Computed values

When trigonal InGaSb2 in #156 is calculated with PET-OMat-S (machine-learned potential), the bulk modulus is 39 GPa. We ran r²SCAN+D3(BJ) on HgZnS2 in P3m1 (remark: doubtful: it includes the strain energy of another functional's geometry) and found that its formation energy is -0.62 eV per atom. We ran PBE on orthorhombic Ba2ZrTiO6 in #38 (-1% biaxial strain parallel to (100)) and found that its lowest optical phonon at the zone centre (negative if imaginary) is 85.60 cm⁻¹. When tetragonal Tl5Sb4Bi in #119 is calculated with PBE (remark: without LO-TO splitting), the highest zone-center phonon is 129 cm⁻¹.